crystal	space group	system	functional	RPBE formation energy with respect to the mixture of competing phases [meV/atom]
monoclinic TaO2	P21/c	compare: mixture	RPBE against the same mixture	57
rhombohedral Li2AuCl3	R-3m	compare: mixture	RPBE against the same mixture	15
hexagonal YPt2Pb	P63/mmc	compare: mixture	RPBE against the same mixture	77
Bi2Ge3Te6	R-3m	compare: mixture	RPBE against the same mixture	53